Computed values

PBE+D3(BJ) run on monoclinic InSe (C2/m), sheet, 1 layer finished: energy of cleavage = 0.46 J m-2